[r2SCAN meta-GGA] U₃ZrN₄Se₂ (P3̄m1) (remark: the magnetic order is undecided): largest atomic magnetic moment = 1.59 Bohr magnetons, spontaneous magnetization = 0.40 T, magnitude of the spin polarization at the Fermi level = 100 %, energy gain of the FM state over the most stable alternative spin configuration = 1 meV per magnetic atom
[DFT (PBE)] W₂Fe₃Ni (P6₃/mmc): volume per atom = 12.4 Å³ per atom
[r2SCAN+rVV10] Cr2I3Cl3 (P1): formation enthalpy = -1.08 eV per atom
[r2SCAN+U] Ba2Ni2O5 (Amm2): total magnetic moment per atom = 0.00 μ_B/atom